zinc-blende ZnSe (space group F-43m), interstitial P | r2SCAN with HSE06 band edges (remark: a lower state may be missing; a charge may not be stable; a further charge may be stable) | highest thermodynamically stable charge state: 3 e
ordered In₀.₁₂₅Al₀.₈₇₅N (space group #8), Ta_{Al}, an ordered alloy, on the 4b site with 4 N neighbours at a mean 1.90 Å | r2SCAN with HSE06 band edges | highest thermodynamically stable charge state: 2 e | lowest stable charge state: 0.00 e
zincblende GaAs, Cᵢ | DD-RSH-CAM (remark: a lower state may be missing; this method missed its lab check) | highest thermodynamically stable charge state: 1 e | lowest stable charge state: -1 e
alpha-Al2O3 (space group R-3c), vanadium (V, which isn't a vacancy) on Al's site | r2SCAN with HSE06 band edges (remark: a further charge may be stable; this method missed its lab check) | highest thermodynamically stable charge state: 2 e | lowest stable charge state: -1 e
CuAu-ordered GaAlAs2 (space group P-4m2), H on As's site, an ordered alloy | HSE (remark: a further charge may be stable) | highest thermodynamically stable charge state: 2 e | lowest stable charge state: -2 e
zincblende InAs, Hf_{In} | DD-RSH-CAM (remark: a further charge may be stable; this method missed its lab check) | highest thermodynamically stable charge state: 1 e | lowest stable charge state: 0.00 e
wurtzite CdSe, P_{Cd} | HSE (remark: a further charge may be stable) | highest thermodynamically stable charge state: 3 e | lowest stable charge state: 0.00 e
α-As2Te3 (space group C2/m), Sn on As's site, on the 4i site with 6 Te neighbours at a mean 2.87 Å | r2SCAN+rVV10 with HSE06 band edges (remark: this method missed its lab check) | highest thermodynamically stable charge state: 1 e | lowest stable charge state: -1 e